mBJ gives Pb2ZrTiO6 [R3m] (-1% biaxial strain in the (0001) plane) a harmonic mean of the directional hole effective masses of 0.733 m_0. revPBE predicts that Na2CdPb [F-43m] has an E_form of -0.16 eV/atom. DFT-PBEsol gives PdFe5 [P-6m2] (at the lattice parameters of PdNi5) a density of states within about 0.2 eV of the Fermi energy of 1.315 states/eV per atom, a DOS spin polarization near EF of -57.67 % and a highest spin magnetic moment among all atomic sites of 2.582 Bohr magnetons. optB88-vdW gives HfMoSe3Te [P3m1] a volume of 24.8 Å³/atom.